Calculated properties

Compound & Symmetry & Method & Result \\
\hline
monoclinic sodium silver gold chloride (NaAg$_{2}$AuCl$_{8}$) & P2/m & r2SCAN+rVV10 shifted to the HSE06 gap & calculated absorption onset relative to the band gap 0.07 eV; threshold energy for direct absorption of 10 per micrometer 1.69 eV; direct absorption coefficient at 589 nm 0.60 per μm; theoretical maximum power conversion efficiency of a 0.5 μm thick solar cell from direct absorption 22.4 % \\
Ag3(SO4)Cl & P-43m & r2SCAN shifted to the HSE06 gap & threshold energy for direct absorption of 10 per micrometer 5.11 eV; direct absorption coefficient at 589 nm 0.00 per μm; theoretical maximum power conversion efficiency of a 0.5 μm thick solar cell from direct absorption 0.0 % \\
C22H18O8Zn & C2 & r2SCAN & r2SCAN-calculated gap in the absence of spin-orbit effects 2.46 eV \\
CsNaNiH6 & P312 & r2SCAN & hole eff. mass (ab plane) 28 m_0; hole effective mass along c 27 m_0 \\
Rb2Mg3SiAs4 & C222 & r2SCAN+rVV10 & formation energy -0.69 eV atom⁻¹ \\
Li3Sc2VO6 & P-1 & r2SCAN+U & valence-band hole effective mass at an angle of 3° to a 2.5 m_0; m$_{h}$* (6° from b) 30 m_0; hole effective mass at 5 degrees from the direction perpendicular to the ab plane 43 m_0 \\
triclinic C$_{32}$H$_{16}$Cl$_{2}$N$_{8}$Sn & P$\bar{1}$ & r2SCAN+rVV10 & energy spacing of the two uppermost valence bands 1.09 eV \\
tetragonal ordered Sr$_{0.5}$Ca$_{0.5}$Y & P4mm & r2SCAN & net magnetization 0.14 μB/atom \\
monoclinic CsKGeSe$_{3}$ & C2/m & r2SCAN+rVV10 & closest Ge–Se contact distance 2.29 Å; closest K–Se contact distance 3.25 Å; closest Cs–Se contact distance 3.57 Å \\
monoclinic potassium lithium beryllium fluoride (KLiBe$_{2}$F$_{6}$) & C2/c & r2SCAN & 3p-projected electron count per K site in the occupied bands 6.0; K 3p-band center vs. VBM (occupied states) -8.95 eV; 2p-projected electron count per F site in the occupied bands 5.7; F 2p-band center vs. VBM (occupied states) -1.70 eV \\
tetragonal tantalum gallium boride (Ta$_{5}$GaB$_{2}$) & I4/mcm & r2SCAN & formation energy -0.57 eV atom⁻¹ \\
triclinic C$_{30}$H$_{22}$Cl$_{2}$N$_{2}$O$_{4}$Pt & P$\bar{1}$ & r2SCAN+rVV10 & size of the Cl NMR quadrupolar coupling C$_{Q}$ 40.5 MHz; position of the highest-frequency peak in the chlorine NQR spectrum 20.3 MHz \\
orthorhombic indium aluminum oxide (InAlO$_{3}$) & Pnma & r2SCAN & conduction-band effective mass 0.31 m_0 \\
MgCl2·4H2O & Pbcn & r2SCAN+rVV10 & conduction-band effective mass 0.45 m_0 \\
monoclinic strontium palladium tin oxide (Sr$_{2}$PdSn$_{2}$O$_{8}$) & C2/m & r2SCAN & bulk/shear modulus ratio 2.51; longitudinal wave velocity 5.51 km/s; transverse sound velocity 2.81 km/s; average sound velocity 3.15 km/s; θ$_{D}$ 385 K; minimum lattice contribution to the thermal conductivity 1.0 W/m·K \\
monoclinic titanium tungsten oxide (Ti$_{2}$WO$_{6}$) & C2/m & r2SCAN+U & magnetic moment on the titanium atom 0.10 μB; magnetic moment on the tungsten atom 0.94 μB \\
monoclinic Ag$_{2}$AtF·H$_{2}$O & P2$_{1}$ & r2SCAN & r2SCAN-calculated gap in the absence of spin-orbit effects 0.95 eV \\
BaZnAl2 & R3m & r2SCAN & ħω_p (intraband, unscreened) 3.75 eV; lowest bare plasma energy over all polarisations 2.93 eV; lowest plasmon frequency 10.43 eV; −ε$_{1}$/ε$_{2}$ at 633 nm 0.06; solar absorptivity of the opaque material 42 %; visible light transmittance of a 10 nm film 25 % \\
orthorhombic cobalt germanide (CoGe$_{2}$) & Pnnm & r2SCAN & net magnetization 0.32 μB/atom \\
tetragonal Rb$_{2}$MnCl$_{2}$F$_{2}$ & I4/mmm & r2SCAN+U & bulk/shear modulus ratio 2.08; longitudinal wave velocity 3.74 km/s; transverse sound velocity 2.02 km/s; average sound velocity 2.26 km/s; θ$_{D}$ 238 K; minimum lattice contribution to the thermal conductivity 0.54 W/m·K \\
Rb2Tl4O7 & P-31m & r2SCAN & conduction-band effective mass 0.20 m_0 \\
monoclinic Li$_{6}$AtBr$_{5}$ & C2/m & r2SCAN & conduction-band density-of-states effective mass 0.34 m_0; effective conduction band density of states (300 K) 5e+18 cm^-3; CB1–CB2 separation 0.61 eV; effective mass of holes 1.0 m_0; m$_{dh}$* 1.6 m_0; effective density of states in the valence band at 300 K 4.9e+19 cm^-3 \\
orthorhombic Na$_{5}$TcO$_{4}$F$_{2}$ & Amm2 & r2SCAN & b-axis hole mass m$_{h}$,b 5.8 m_0; hole effective mass along c 14 m_0 \\
tetragonal HfPt$_{5}$Au$_{2}$ intermetallic & I4/mmm & r2SCAN & CIELAB lightness L* 83; redness (a*) -2; b* (CIELAB color) 1; chroma (C*$_{ab}$) 2 \\